Computed values

According to EAM (force field), TaTi5WCo5 (space group Imm2, orthorhombic) has an aggregate shear-wave velocity V_S of 2.063 km s⁻¹ and a Debye temperature (elastic) of 282.1 K.
At the MACE-MPA-0 (machine-learned potential) level, Zr4FeRu3Co16 (space group P-43m, cubic) shows an aggregate shear-wave velocity V_S of 2.866 km s⁻¹ and a Debye temperature (elastic) of 406.4 K.
According to PET-MAD-S 1.6 (machine-learned potential), IrRh5Al8 (space group P2/m, monoclinic) has an aggregate shear-wave velocity V_S of 3.087 km s⁻¹ and a Debye temperature (elastic) of 419.6 K.
At the MACE-MPA-0 (machine-learned potential) level, TlInAs2P4Se12 (space group P1, triclinic) shows an aggregate shear-wave velocity V_S of 0.862 km s⁻¹ and a Debye temperature (elastic) of 91.55 K.